First-principles data

- the gas-phase silylation Rh(acac)(cod) + SiH2Cl2 → Rh(SiHCl2)(cod) + Hacac, Hacac: acetylacetone (enol), acac: acetylacetonate, cod: 1,5-cyclooctadiene: transition-state theory with Eckart tunneling on PBE0-D3(BJ)//ωB97X-D3(BJ) (remark: not checked against measurements) common logarithm of the high-pressure limiting rate coefficient in cm³ molecule⁻¹ s⁻¹ at 100 °C -23.1, common logarithm of the high-pressure limiting rate coefficient in cm³ molecule⁻¹ s⁻¹ at 200 °C -21.3, common logarithm of the high-pressure limiting rate coefficient in cm³ molecule⁻¹ s⁻¹ at 300 °C -20.2, common logarithm of the high-pressure limiting rate coefficient in cm³ molecule⁻¹ s⁻¹ at 400 °C -19.3